Computed values

| Compound | Space group | Method | Result |
|---|---|---|---|
| Au2AgIn3Sn6 | Cm | GGA-PBEsol | formation enthalpy -0.07 eV/atom |
| trigonal GeSi₂C₃ | No. 156 | r2SCAN+rVV10 | mean density of states in a window of roughly ±0.2 eV centred on EF 0.225 states/eV per atom |